Compound; Symmetry; System; Functional; Result
wurtzite GaN; P63mc; Ca on Ga's site next to Ge on Ga's site, charge +1, spin 1/2, about C1 symmetry, nucleus: Ca with 4 N at 2.19 to 2.27 Å, part of the defect, 2.25 Å from the atom with the most spin; HSE06; "C_Q(⁴³Ca) -2.96 MHz; EFG asymmetry parameter η 0.81; N↑ − N↓ in the atom's Voronoi cell 0.043 electrons; site-projected net spin of s character (PAW sphere) 0.005 electrons; p-orbital spin population in the atom's PAW sphere 0.012 electrons; atomic d spin population ρ_d (PAW sphere) 0.027 electrons"
4H-SiC; P63mc; Ca on Si's site, 4H polytype, charge -1, spin 1/2, on the quasi-cubic site of Si, about Cs symmetry, nucleus: Ca with 5 C at 2.23 to 2.95 Å, part of the defect, 2.23 Å from the atom with the most spin; HSE06; "C_Q(⁴³Ca) -3.11 MHz; EFG asymmetry parameter η 0.22; N↑ − N↓ in the atom's Voronoi cell 0.067 electrons; site-projected net spin of s character (PAW sphere) 0.002 electrons; p-orbital spin population in the atom's PAW sphere 0.015 electrons; atomic d spin population ρ_d (PAW sphere) 0.049 electrons"
β-Ga2O3; -; complex of Ga-site Ca and Ga-site Hf, charge +1, spin 1/2, on the Ga site with 6 O at a mean 2.00 Å and the Ga site with 6 O at a mean 2.00 Å, about C1 symmetry, nucleus: Ca with 6 O at 2.15 to 2.31 Å, part of the defect, 2.29 Å from the atom with the most spin; HSE06; "C_Q(⁴³Ca) -3.63 MHz; EFG asymmetry parameter η 0.69; N↑ − N↓ in the atom's Voronoi cell -0.001 electrons; site-projected net spin of s character (PAW sphere) -0.001 electrons; atomic d spin population ρ_d (PAW sphere) -0.001 electrons"
m-ZrO2; -; complex of Zr-site Ca and Zr-site Ta, charge -2, spin 1/2, about C1 symmetry, nucleus: Ca with 7 O at 2.22 to 2.43 Å, part of the defect, 3.31 Å from the atom with the most spin; r2SCAN on HSE06 geometries; "C_Q(⁴³Ca) -1.62 MHz; N↑ − N↓ in the atom's Voronoi cell 0.001 electrons"
alpha-Al2O3; -; complex of Al-site Ca and a H interstitial, charge +1, spin 1/2, about C1 symmetry, nucleus: Ca with 7 O at 2.08 to 2.89 Å and 1 H at 2.15 Å, part of the defect, 3.99 Å from the atom with the most spin; DD-PBE0 on HSE06 geometries; "C_Q(⁴³Ca) -5.73 MHz; N↑ − N↓ in the atom's Voronoi cell 0.015 electrons"